## orthorhombic Ir<sub>2</sub>WO<sub>6</sub> (Pna2<sub>1</sub>, No. 33), against: water
DD-RSH-CAM results
calculated E<sub>g</sub> (DD-RSH-CAM): 1.18 eV